DFT results

Q: What does r2SCAN on HSE06 geometries give for a sulfur dopant on an oxygen site paired with an yttrium dopant on a hafnium site in m-HfO$_{2}$ (charge 0, spin 1/2, on the O site with 3 Hf at a mean 2.08 Å, about C1 symmetry, nucleus: Hf with 6 O at 2.07 to 2.19 Å and 1 S at 2.46 Å, 2.46 Å from the atom with the most spin) (remark: this charge is never the stable one)?
A: The ∫(ρ↑ − ρ↓) dV over the atom's Voronoi cell is -0.002 electrons.

Q: What does r2SCAN on HSE06 geometries give for a gold dopant on a silicon site in 3C-SiC (3C polytype, charge +2, spin 1/2, about C3v symmetry, nucleus: C with 4 Si at 1.88 to 1.89 Å, 6.38 Å from the atom with the most spin, mean of 3 alike)?
A: The ∫(ρ↑ − ρ↓) dV over the atom's Voronoi cell is 0.018 electrons.

Task: estimate the PBEsol on HSE06 geometries result for a vanadium dopant on a silicon site in β-Si$_{3}$N$_{4}$ (charge -2, spin 3/2, about Cs symmetry, nucleus: Si with 4 N at 1.64 to 1.75 Å, 3.14 Å from the atom with the most spin).
Answer: ∫(ρ↑ − ρ↓) dV over the atom's Voronoi cell 0.025 electrons

Q: What does DD-PBE0 on HSE06 geometries give for a lanthanum dopant on a hafnium site paired with the hydrogen interstitial in tetragonal HfSiO$_{4}$ (space group I4$_{1}$/amd) (charge -1, spin 1/2, about C1 symmetry, nucleus: Hf with 8 O at 2.10 to 2.40 Å, 4.07 Å from the atom with the most spin) (remark: this charge is never the stable one)?
A: The ∫(ρ↑ − ρ↓) dV over the atom's Voronoi cell is 0.010 electrons.

Q: What does DD-PBE0 on HSE06 geometries give for a chromium dopant on a silicon site in zinc blende SiGe (an ordered alloy, charge 0, spin 1, about Td symmetry, nucleus: Si with 4 Ge at 2.40 Å, 6.79 Å from the atom with the most spin, mean of 12 alike) (remark: may be spin-contaminated)?
A: The ∫(ρ↑ − ρ↓) dV over the atom's Voronoi cell is 0.000 electrons.

Q: What does DD-PBE0 on HSE06 geometries give for a nitrogen dopant on an oxygen site paired with a nitrogen dopant on an oxygen site in rutile SnO$_{2}$ (charge -1, spin 1/2, about Cs symmetry, nucleus: Sn with 6 O at 2.04 to 2.07 Å, 4.7 Å from the atom with the most spin)?
A: The ∫(ρ↑ − ρ↓) dV over the atom's Voronoi cell is -0.001 electrons.

Task: estimate the HSE06 result for In on Si's site next to interstitial Ni in diamond cubic Si (space group Fd-3m) (charge 0, spin 1/2, about Cs symmetry, nucleus: Si with 4 Si at 2.33 to 2.36 Å, 4.47 Å from the atom with the most spin, mean of 2 alike).
Answer: ∫(ρ↑ − ρ↓) dV over the atom's Voronoi cell 0.019 electrons, site-projected net spin of s character (PAW sphere) 0.002 electrons and p contribution to the site's PAW-sphere spin magnetisation 0.009 electrons

Task: estimate the r2SCAN on HSE06 geometries result for a fluorine dopant on an oxygen site paired with a titanium dopant on a hafnium site in hafnium zirconium oxide HfZrO$_{4}$ (space group Pc) (polar orthorhombic phase, Hf and Zr in alternate (001) planes, charge -1, spin 1, on the O site with 2 Hf and 1 Zr at a mean 2.11 Å, about C1 symmetry, nucleus: Zr with 7 O at 2.05 to 2.26 Å, 3.89 Å from the atom with the most spin).
Answer: ∫(ρ↑ − ρ↓) dV over the atom's Voronoi cell 0.009 electrons

Q: What does r2SCAN on HSE06 geometries give for aluminum at a substitutional site paired with boron at a substitutional site in cubic C (space group Fd$\bar{3}$m) (charge +1, spin 1/2, about Cs symmetry, nucleus: C with 3 C at 1.50 Å and 1 Al at 1.84 Å, with the most spin) (remark: probably depends on the cell's size)?
A: The ∫(ρ↑ − ρ↓) dV over the atom's Voronoi cell is 0.174 electrons.

Task: estimate the HSE06 result for a selenium dopant on an oxygen site in monoclinic ZrO$_{2}$ (space group P2$_{1}$/c) (charge +1, spin 1/2, on the O site with 3 Zr at a mean 2.09 Å, about C1 symmetry, nucleus: Se with 2 O at 2.42 to 2.58 Å and 4 Zr at 2.52 to 2.95 Å, part of the defect and with the most spin) (remark: this charge is never the stable one).
Answer: ∫(ρ↑ − ρ↓) dV over the atom's Voronoi cell 0.538 electrons, site-projected net spin of s character (PAW sphere) 0.008 electrons, p contribution to the site's PAW-sphere spin magnetisation 0.381 electrons and d-orbital spin population in the atom's PAW sphere 0.005 electrons

Task: estimate the PBEsol on HSE06 geometries result for a carbon dopant on an aluminum site paired with a silicon dopant on an aluminum site in sapphire (Al$_{2}$O$_{3}$) (charge -1, spin 1/2, about C1 symmetry, nucleus: Si with 3 O at 1.61 to 1.63 Å and 1 C at 1.79 Å, part of the defect, 1.79 Å from the atom with the most spin).
Answer: ∫(ρ↑ − ρ↓) dV over the atom's Voronoi cell 0.008 electrons